{"compound": "monoclinic ZrO2", "space_group": "P21/c", "system": "(010) surface, 10.5 Å film", "method": "revTPSS", "calculated energy gap [eV]": 2.20, "measured": "bulk ZrO2 (monoclinic, P21/c): band gap = 5.83 eV (direct)"}
{"compound": "MgAgLiC2O6", "space_group": "P1", "method": "SevenNet-l3i5 (machine-learned potential)", "V/N [Å^3/atom]": 11.1}
{"compound": "In3Al2As2Sb3", "space_group": "Imm2", "method": "PET-MAD-S 1.6 (machine-learned potential)", "V/N [Å^3/atom]": 29.8}
{"compound": "V3NbTa2N6", "space_group": "P31m", "method": "LDA", "E_f [eV/atom]": -1.34}